| Crystal | Space group | Functional | Remark | a-axis Seebeck coefficient αa (undoped, T = 900 K) [μV K⁻¹] | Intrinsic Scc(900 K) [μV K⁻¹] |
|---|---|---|---|---|---|
| 2H-CuGaO2 | P63/mmc | r²SCAN+SOC | The undoped crystal's own electrons and holes change the coefficient by 10 μV/K or more up to 10¹⁸ per cm³ at 900 K, and the second set's often at heavier doping and lower temperature too. Those values hang on the gap, and on giving electrons and holes the same relaxation time. r2SCAN usually makes a gap too narrow. HSE06 gives these bands a gap of 2.44 eV | -282 | -642 |